Calculated properties

ordered SrPdSb₀.₅As₀.₅ (C2/m) was studied in optB88-vdW, where its ΔE_mix vs. P63/mmc SrPdSb and P63/mmc SrPdAs equals 5.467 meV/atom.
Within optB88-vdW, ordered SrPdSb₀.₂₅As₀.₇₅ (Imm2) is found to have a ΔE_mix vs. P63/mmc SrPdSb and P63/mmc SrPdAs of 7.020 meV/atom.